DFT results

| Compound | Case | Theory | Remark | Bader charge of the Ca atom [e] | Total Bader charge of the ligands [e] | Outward displacement of the Ca atom [Å] | Length of the Ca atom's shortest bond to the surface [Å] | Number of the Ca atom's remaining bonds to the surface |
|---|---|---|---|---|---|---|---|---|
| CaO(100) at zero adsorbate coverage | top Ca atom (originally bonded to 5 O) carrying 2 Cl and 2 NH3 (the surface has 2 H on its O atoms), in-plane supercell area: 1.37 nm2 | r2SCAN+rVV10 | a state may be metastable | 1.54 | -1.74 | 2.25 | 2.15 | 1 |